trigonal GaIn<sub>2</sub>N<sub>3</sub> (space group No. 164) | PBEsol | lattice constant a 3.189 Å | lattice constant c 7.842 Å | density 8.206 g/cm³ | mean distance to the nearest neighbour 2.234 Å | mean distance from Ga to its 6 nearest neighbours 2.176 Å
trigonal Y<sub>2</sub>CH<sub>2</sub> (11-20) (space group No. 164), 3.6 Å thick film | r2SCAN | electron affinity 1.50 eV